LC-ωPBE run on GaAl2BN4 (I-42m) finished: calculated energy band gap = 9.49 eV